Simulation summary

Q: What does HSE06 give for Re on Si's site in diamond cubic Si in Fd-3m (charge 0, spin 1/2, about D2d symmetry, nucleus: Si with 3 Si at 2.36 to 2.37 Å and 1 Re at 2.37 Å, 2.37 Å from the atom with the most spin, mean of 4 alike) (remark: a mean over unlike nuclei or directions)?
A: The atomic spin population (Voronoi partitioning) is -0.001 electrons, the spin-up minus spin-down s occupation in the atom's PAW sphere is -0.004 electrons, the PAW-sphere p spin population of the atom is -0.015 electrons and the d contribution to the site's PAW-sphere spin magnetisation is 0.006 electrons.

Q: What does detailed balance with unit sticking on r²SCAN+rVV10//rev-vdW-DF2 give for CH4 adsorbed on Ni-terminated δ-Ni2Si(100) (axes b < a < c) (remark: the same calculation in rev-vdW-DF2 missed its lab check on binding energies)?
A: The log10 of the rate constant for desorption in s⁻¹ at 200 °C is 10.1, the log10 of the rate constant for desorption in s⁻¹ at 300 °C is 10.6 and the log10 of the rate constant for desorption in s⁻¹ at 400 °C is 10.9.

Task: estimate the rev-vdW-DF2//r²SCAN+rVV10 result for the reaction Ru(C6H6)(chd·H)* + H2 → RuH(C6H6)* + chd·H2 on methylated amorphous SiO2 (a model of SiOCH), with 2.8 Si-CH3 and 1.4 OH per nm², carrying the product of O-H* + Ru(C6H6)(chd) → O-Ru(C6H6)(chd·H)* (simulation cell cross-section 1.45 nm²) (remark: not checked against measurements; one patch of a glass that a learned potential made; the slab may have a lower form).
Answer: reaction energy from the separated reactants to the adsorbed products -0.45 eV, energy of the separated products relative to the separated reactants 0.86 eV, reaction energy between isolated reactants and isolated products, surface annealed 0.67 eV and reaction energy for desorption of the gaseous product 1.31 eV

Q: What does optB88-vdW//r²SCAN+rVV10 give for the reaction MoO2Cl2 → MoO2Cl* + Cl* at a full inhibitor layer of butanal (bound by butanal → C4H7O* + ½ H2; 5.9 per nm²) on bare Mo(110) (1.54 nm² cell) (remark: not checked against measurements; from a constrained structure, not a true saddle; the adsorbed precursor is ionized, so this holds only at about one per cell; the inhibitors move aside, over an unknown barrier)?
A: The activation barrier from the adsorbed state is 1.86 eV.

Q: What does transition-state theory on optB88-vdW//r²SCAN+rVV10 give for the reaction [C4H9S]* + HfCl4 → Cl* + [C4H9S]HfCl3 at a full inhibitor layer of butanethiol (bound by BuSH + OH* → C4H9S* + H2O; 2.7 per nm²) on amorphous TiO2 with 4.1 OH per nm² (1.46 nm² cell, gas at 10 Pa) (remark: not checked against measurements; in the adsorbed product the ligand only bridges to the surface; no saddle was found; one patch of a glass that a learned potential made; the product can fall back, so it assumes a further step that takes 1 s; the products lie above the transition state; with estimated vibrations)?
A: The log10 of the net rate per site in s⁻¹ at 150 °C, for this reaction in the absence of competing ones is -6.1, the log10 of the net rate per site in s⁻¹ at 250 °C, for this reaction in the absence of competing ones is -4.4 and the log10 of the net rate per site in s⁻¹ at 350 °C, for this reaction in the absence of competing ones is -0.5.

Task: estimate the optB88-vdW//rev-vdW-DF2 result for the reaction of surface-bound Mo(NH₂)Cl₄ with one hydrogen adatom that leaves Mo(NH₂)Cl₃ and HCl adsorbed on the Mo/N-terminated (001) face of beta-phase Mo₂N (remark: this method puts whole depositions too far uphill).
Answer: reaction energy for separately adsorbed reactants and products 1.26 eV

Q: What does r²SCAN+rVV10 on rescaled rev-vdW-DF2 geometries give for Si in place of one Ti atom 1.3 Å below the Si-terminated C49-TiSi2(021) surface (axes a < c < b, Si relaxes off the site) (remark: the same calculation in rev-vdW-DF2 missed its lab check on pure metals; the real surface would probably be partly covered by its own adatoms)?
A: The substitutional energy of Si at the Ti site (μ_Si and μ_Ti from the pure solids) is 3.23 eV.

Q: What does rev-vdW-DF2 give for HCO on O-precovered Rh(111) (7.9 O/nm²) (cell cross-section 1.01 nm^2) (remark: the layer rearranges into a higher form than its reference, and a lower one may exist; the search may have missed a lower arrangement of the layer)?
A: The net atoms-in-molecules (AIM) charge of the adsorbate is -0.13 e, the adsorption-induced work function change is -0.34 eV and the highest unscaled harmonic adsorbate frequency ω_max is 2876 1/cm.